1. amorphous InGaZnO4 (cooled at 270 K/ps), O atom (bonded to 1 In and 2 Ga; 2.26 Å from the defect) at an O vacancy (charge 0; the missing O was bonded to 1 In, 1 Ga and 2 Zn; nearest metals Ga at 1.5 Å, Zn at 1.8 Å, In at 2.3 Å, Zn at 2.6 Å and Ga at 3.4 Å): LAK on r²SCAN geometries (remark: such values missed their lab check; a learned potential made the glass; the structure isn't a minimum in HSE06; includes a lasting rearrangement of the glass; the sign means little, as η is near 1) ¹⁷O quadrupolar coupling constant C_Q 4.88 MHz